Simulation summary

cesium lanthanum cadmium telluride CsLaCdTe$_3$ in Cmcm by r2SCAN meta-GGA => average ε$_∞$ 5.627, n$_∞$ (orientational average) 2.372
cesium gold cadmium iodide Cs$_2$AuCdI in P4/nmm, pressurized to 6 GPa by PET-OMat-S (machine-learned potential) (remark: without LO-TO splitting) => highest-frequency Γ mode without LO–TO splitting 125 cm-1
L12 ZnPt3 in Pm-3m, on the lattice of MnPt3 by AM05+SOC => DOS within ~0.2 eV of E$_F$ 0.935 states/eV per atom
Li-Pd compound Li$_5$Pd in P-62m by HSE06 hybrid DFT => min. optical phonon freq. at Γ (imag. as negative) 120.3 cm-1
ordered SrPb$_2$Sb$_{1.5}$As$_{0.5}$ in Cm by r2SCAN meta-GGA => frequency of the highest optical mode at Γ in the computed cell 153.3 cm-1
ZrAuAl in P63/mmc, +3% uniaxial strain along [11-20] by DFT-LDA => DOS within ~0.2 eV of E$_F$ 0.898 states/eV per atom
ordered Mg$_{0.2}$Hg$_{0.4}$Zn$_{0.4}$Te in R3m by r2SCAN meta-GGA (remark: without LO-TO splitting) => highest-frequency Γ mode without LO–TO splitting 273 cm-1
ordered Ga$_{0.5}$Al$_{0.5}$BN$_2$ in R3m, pressurized to 10 GPa by r2SCAN meta-GGA => volume change -3.583 %
AuAs in Cmcm by r2SCAN meta-GGA => volume per atom 21.6 Å3/atom
In2ZrF6 in P-3m1 by rVV10 => ΔE$_f$ -2.96 eV/atom
rubidium tantalum fluoride RbTaF$_6$ in Fm-3m, +3% [111] uniaxial strain by GW (G0W0 from r2SCAN) => calculated band gap E$_g$ 11.41 eV
CSi5 in C2/m by HSE06 hybrid DFT => ΔE$_f$ 0.17 eV/atom
Ag$_2$GaBS$_4$ in I-4 by MVS => calculated lowest direct bandgap 2.790 eV
K3Ta2BiO9 in P-3m1 by DFT (PBEsol) => min. optical phonon freq. at Γ (imag. as negative) 130.3 cm-1, average ε$_∞$ 5.534, n$_∞$ (orientational average) 2.352
CGeSi3 in R3m by r2SCAN+rVV10 => ΔE$_f$ 0.35 eV/atom
rubidium sodium mercury fluoride RbNaHgF$_6$ in P312 by r2SCAN meta-GGA => D$_{calc}$ 4.033 g/cc, mean NN distance 2.184 Å, lattice parameter along the a axis 5.832 Å, average Rb-site bond length (6 nearest neighbors) 2.803 Å
rock-salt CdO, (110) biaxial strain, ε = -2.25% by DFT (PBEsol) => min. optical phonon freq. at Γ (imag. as negative) 236.1 cm-1
ordered YSb$_{0.2}$P$_{0.8}$ in Immm by AM05 => calculated band gap E$_g$ 0.00 eV
lithium ruthenium fluoride LiRuF$_6$ in P312 by GW (G0W0 from HSE06) => calculated band gap E$_g$ 5.91 eV
strontium gold antimonide Sr$_2$AuSb in Amm2 by r2SCAN meta-GGA => relative energy E$_{rel}$ (reference: Fm-3m structure) 41.00 meV atom⁻¹
strontium manganese hydride SrMn$_2$H$_6$ in P6/mmm by r2SCAN meta-GGA => net magnetic moment μ 0.80 Bohr magnetons per atom
theta-Al$_2$Cu in I4/mcm by r2SCAN+rVV10 (remark: doubtful: it includes the strain energy of another functional's geometry) => ΔE$_f$ -0.16 eV/atom [expt.: formation enthalpy -9.75 kcal/mol (298 K)]
Sn2PbSi5 in Cm by r2SCAN meta-GGA (remark: without LO-TO splitting) => highest-frequency Γ mode without LO–TO splitting 483 cm-1
Hf-Hg-Cu compound HfHgCu$_4$ in F-43m by WC => min. optical phonon freq. at Γ (imag. as negative) 115.4 cm-1